Computed values

In-Ga-O in the amorphous phase (In:Ga at. ratio 1:2), Ga atom (bonded to 4 O at 1.84 to 1.90 Å) (the lower in coupling of 2 such), defect-free, quenched sample 4 by HSE06 on r²SCAN geometries (remark: such values missed their lab check; a learned potential made the glass) => ⁷¹Ga quadrupolar coupling constant C_Q -20.8 MHz
Si, zinc–oxygen defect pair (Zn_{Si}–Oᵢ), net spin 0 μB at charge 0 and 1 μB at charge -1, in a metastable form at charge 0 by DD-r²SCAN (remark: such values missed their lab check) => photon energy of vertical emission on electron capture at charge 0, if radiative 0.18 eV, vertical photoionization energy for electron emission from charge state -1 0.79 eV, vertical emission energy for radiative capture of a hole by the defect in charge state -1 0.36 eV, Franck-Condon photoionization energy for hole release from charge 0 0.97 eV
TeZn, hydrogen dopant on a tellurium site (H_{Te}), charge +1, H relaxed off the site, like an interstitial beside a vacancy, no free-carrier scattering by PBEsol (partly with r²SCAN force constants) + T-matrix and Boltzmann transport (remark: the same calculation in r2SCAN missed its lab check on dopants that give free carriers; the defect's scattering is probably a little low) => κ_ph (T = 300 K, n_def = 1 × 10¹⁷ cm⁻³) 21.5 W/(m K), lattice thermal conductivity at room temperature for a defect concentration of 1 × 10¹⁸ cm⁻³ 20.7 W/(m K), lattice heat conductivity for 1 × 10¹⁹ defects per cubic centimeter at room temperature 15.7 W/(m K), phonon thermal conductivity at room temperature and a defect density of 1 × 10²⁰ cm⁻³ 6.98 W/(m K), κ_lat(300 K) at a defect concentration of 1×10²¹ cm⁻³ 2.34 W/(m K)
Ti diffusion along the coincidence interface of Ru(0001) with two sheets of graphene, matched at 13:16 surface cells, rotated by 13.9°, graphene strained by -1% and -1% by rev-vdW-DF2 (remark: the same calculation in r2SCAN missed its lab check; an idealized interface) => energy of the segregated solute minus that at its most stable site in bulk Ru -0.93 eV